DFT results

When Mg3Ag in #194 is calculated with r2SCAN, the bulk modulus K is 53 GPa. When TlScO2 in R-3m is calculated with r2SCAN, the bulk modulus K is 112 GPa. When ordered InAs0.5P0.5 in #122 is calculated with r2SCAN+rVV10, the bulk modulus K is 65 GPa. When Ba2AuI3 in P21/m is calculated with r2SCAN+rVV10, the bulk modulus K is 27 GPa.